First-principles data

compound; symmetry; case; theory; E_vac (most electronegative element) [eV]; change in total cell magnetization due to one vacancy [μB]
K2NiF4-type MgRb2F4; I4/mmm; neutral vacancy on the F sublattice; r2SCAN+rVV10; 6.95; 1